Calculated properties

A neutral Cr vacancy in CrNi3 in P63/mmc (24-atom cell) was studied in PBEsol+DMFT, where its largest paramagnetic-state d-shell local moment at long times equals 2.172 μB and its maximum instantaneous local moment of a d shell equals 2.926 μB.